Simulation summary

- monoclinic ZrO2 in P21/c, Al on Zr's site next to N on O's site, charge -1, spin 1/2, on the O site with 3 Zr at a mean 2.09 Å, about C1 symmetry, nucleus: Zr with 6 O at 2.04 to 2.29 Å and 1 N at 2.20 Å, 2.2 Å from the atom with the most spin: HSE06 (remark: this charge is never the stable one; the isotropic part is numerically unsure by about 3 MHz; the isotropic part lacks core polarization) principal ⁹¹Zr hyperfine value (smallest in size) 13.7 MHz, principal ⁹¹Zr hyperfine value (middle in size) 16.9 MHz, principal ⁹¹Zr hyperfine value (largest in size) 17.9 MHz
- ordered Hf0.5Zr0.5O2 in #7, substitutional Mg impurity at the Hf site paired with an O vacancy, polar orthorhombic phase, Hf and Zr in alternate (001) planes, charge -1, spin 1/2, on the O site with 2 Hf and 1 Zr at a mean 2.11 Å, about C1 symmetry, nucleus: Zr with 7 O at 2.04 to 2.28 Å, 3.54 Å from the atom with the most spin: HSE06 (remark: the isotropic part is numerically unsure by about 3 MHz; the isotropic part lacks core polarization) principal ⁹¹Zr hyperfine value (smallest in size) -12.3 MHz, principal ⁹¹Zr hyperfine value (middle in size) -13.3 MHz, principal ⁹¹Zr hyperfine value (largest in size) -14.6 MHz